Calculated properties

| Compound | Space group | Case | Functional | Remark | Result |
|---|---|---|---|---|---|
| Zr2MnRh (110) | #123 | 4.5 Å thick | r²SCAN | doubtful: a missing or small moment may come from starting with too little spin, or none | work function 3.55 eV |
| ZrPdAg | P63/mmc | (11-20) surface, 7.1 Å film | LDA | doubtful | density of states within about 0.2 eV of the Fermi level 0.936 states/eV per atom |